According to optB88-vdW//r²SCAN+rVV10, the reaction Co(iPr-amd)2 → C16H33CoN4* + H* (by C-H scission; Co(iPr-amd)2 = bis(N,N'-diisopropylacetamidinato)cobalt) on bare Cu(111) (1.48 nm² cell) (remark: r2SCAN+rVV10 missed its lab check on barriers) has an apparent activation energy relative to the separated reactants of -0.97 eV.
At the rev-vdW-DF2//r²SCAN+rVV10 level, the reaction Ru(EtCp)2 → C14H17Ru* + H* (by C-H scission, on the surface's metal atoms; Ru(EtCp)2 = bis(ethylcyclopentadienyl)ruthenium) at a full inhibitor layer of methanesulfonic acid (bound by MeSO3H → CH3SO3* + ½ H2; 5.6 per nm²) on clean (100)-oriented TiN surface (1.78 nm² cell) (remark: not checked against measurements; a surface atom is drawn up, over an unknown barrier; from a constrained structure, not a true saddle; its electronic state is in doubt) shows an apparent activation energy relative to the separated reactants of 6.28 eV, a surface reaction barrier starting from the adsorbed state of 6.88 eV and a shift of the transition-state energy by the inhibitor, inhibited less uninhibited surface, each at its best site of 5.80 eV.
At the HSE06-D3(BJ)//r²SCAN+rVV10 level, the reaction Ru(EtCp)* + H2 → RuH* + EtCpH on methylated amorphous SiO2 (a model of SiOCH), with 2.8 Si-CH3 and 1.4 OH per nm², carrying the product of O-H* + Ru(EtCp)(NC4H4) → O-Ru(EtCp)* + pyrrole (1.45 nm² cell) (remark: not checked against measurements; from a constrained structure, not a true saddle; one patch of a glass that a learned potential made; the reference surface relaxed to a lower form; the slab may have a lower form) shows an apparent activation energy relative to the separated reactants of 0.60 eV.
At the r²SCAN+rVV10 level, the reaction O-[C4H12NSi]* + Hf(NO3)4 → O-Hf(NO3)3* + [C4H12NSi]NO3 at a full inhibitor layer of bis(dimethylamino)dimethylsilane (bound by SiMe2(NMe2)2 + H* → SiC4H12N* + C2H7N; 1.7 per nm²) on amorphous HfO2 surface with an OH density of 6.7 nm⁻² (1.19 nm² cell) (remark: not checked against measurements; an unconfirmed saddle; one patch of a glass that a learned potential made) shows an apparent activation energy relative to the separated reactants of 1.27 eV and a surface reaction barrier starting from the adsorbed state of 1.91 eV.
According to optB88-vdW//r²SCAN+rVV10, the reaction Hf(NMe2)4 → C8H23HfN4* + H* (by C-H scission; Hf(NMe2)4 = tetrakis(dimethylamido)hafnium) at a full inhibitor layer of tris(dimethylamino)(methyl)silane (bound by SiMe(NMe2)3 → SiC5H15N2* + C2H6N*; 1.3 per nm²) on clean (110) facet of W (1.48 nm² cell) (remark: not checked against measurements; an unconfirmed saddle; the inhibitors move aside, over an unknown barrier) has an apparent activation energy relative to the separated reactants of 0.86 eV, a surface reaction barrier starting from the adsorbed state of 1.94 eV and a shift of the transition-state energy by the inhibitor, inhibited less uninhibited surface, each at its best site of 3.79 eV.
At the rev-vdW-DF2//r²SCAN+rVV10 level, the reaction [C4H7O]* + HfCp2Me2 → Me* + [C4H7O]Hf(C5H5)2Me* (HfCp2Me2 = bis(cyclopentadienyl)dimethylhafnium) at a full inhibitor layer of butanal (bound by butanal → C4H7O* + ½ H2; 3.8 per nm²) on clean (0001) facet of Ru (1.57 nm² cell) (remark: not checked against measurements) shows an apparent activation energy relative to the separated reactants of 0.42 eV, a surface reaction barrier starting from the adsorbed state of 1.04 eV and a reaction energy from the separated reactants to the adsorbed products of -0.68 eV.